Computed values

HfNb4Ir5 in P4/mmm, tetragonal
functional: r²SCAN
optical absorption per unit volume of a small spherical particle in water between 400 and 700 nm: 7.9 μm²/μm³
optical absorption per unit volume of a small spherical particle in water between 700 and 1350 nm: 7.0 μm²/μm³

CaPd4Zn2In in R-3m, rhombohedral
functional: r²SCAN
optical absorption per unit volume of a small spherical particle in water between 400 and 700 nm: 29 μm²/μm³
optical absorption per unit volume of a small spherical particle in water between 700 and 1350 nm: 5.0 μm²/μm³

YRu2Ga2C in P4/mmm, tetragonal
functional: r²SCAN
optical absorption per unit volume of a small spherical particle in water between 400 and 700 nm: 18 μm²/μm³
optical absorption per unit volume of a small spherical particle in water between 700 and 1350 nm: 6.3 μm²/μm³

Sc3Pd2Al9 in Immm
functional: r²SCAN
optical absorption per unit volume of a small spherical particle in water between 400 and 700 nm: 13 μm²/μm³
optical absorption per unit volume of a small spherical particle in water between 700 and 1350 nm: 3.7 μm²/μm³

BaPdAuGaSn in P4/nmm, tetragonal
functional: r²SCAN
optical absorption per unit volume of a small spherical particle in water between 400 and 700 nm: 27 μm²/μm³
optical absorption per unit volume of a small spherical particle in water between 700 and 1350 nm: 4.6 μm²/μm³

HfRhSn in P-62c, hexagonal
functional: r²SCAN
optical absorption per unit volume of a small spherical particle in water between 400 and 700 nm: 10 μm²/μm³
optical absorption per unit volume of a small spherical particle in water between 700 and 1350 nm: 3.2 μm²/μm³

Mg5Rh6Sb in Immm, orthorhombic
functional: r²SCAN
optical absorption per unit volume of a small spherical particle in water between 400 and 700 nm: 21 μm²/μm³
optical absorption per unit volume of a small spherical particle in water between 700 and 1350 nm: 6.6 μm²/μm³

BaAu3In in Cmcm, orthorhombic
functional: r²SCAN
optical absorption per unit volume of a small spherical particle in water between 400 and 700 nm: 28 μm²/μm³
optical absorption per unit volume of a small spherical particle in water between 700 and 1350 nm: 4.9 μm²/μm³

AgAu4Al in Cmmm, orthorhombic
functional: r²SCAN
optical absorption per unit volume of a small spherical particle in water between 400 and 700 nm: 26 μm²/μm³
optical absorption per unit volume of a small spherical particle in water between 700 and 1350 nm: 2.2 μm²/μm³

Sc3Co2Ni in P4/mmm, tetragonal
functional: r²SCAN
optical absorption per unit volume of a small spherical particle in water between 400 and 700 nm: 14 μm²/μm³
optical absorption per unit volume of a small spherical particle in water between 700 and 1350 nm: 7.9 μm²/μm³

CaPd4ZnAl2 in R-3m, rhombohedral
functional: r²SCAN
optical absorption per unit volume of a small spherical particle in water between 400 and 700 nm: 33 μm²/μm³
optical absorption per unit volume of a small spherical particle in water between 700 and 1350 nm: 4.3 μm²/μm³

BaMgIn3 in I4mm, tetragonal
functional: r²SCAN
optical absorption per unit volume of a small spherical particle in water between 400 and 700 nm: 13 μm²/μm³
optical absorption per unit volume of a small spherical particle in water between 700 and 1350 nm: 4.5 μm²/μm³